DFT results

the study of a defect (r2SCAN, along one configuration coordinate) gives Be on Al's site in AlSi3C3N (P3m1) a width of the defect's emission band at half its height, at 300 K of 0.59 eV and a defect's Huang-Rhys factor of 13.0. the study of a defect (r2SCAN, along one configuration coordinate) predicts that the point defect As(Se) in Zn2Al2Se5 (No. 9) has a width of the defect's emission band at half its height, at 300 K of 0.43 eV and a defect's Huang-Rhys factor of 22.0. the study of a defect (r2SCAN, along one configuration coordinate) predicts that the point defect N(O) in protoenstatite (MgSiO3) has a width of the defect's emission band at half its height, at 300 K of 0.84 eV and a defect's Huang-Rhys factor of 15.3.